Simulation summary

[hybrid DFT (HSE06)] NaSc2BiO6 (R3), at 4 GPa: volume = 12.3 A^3/atom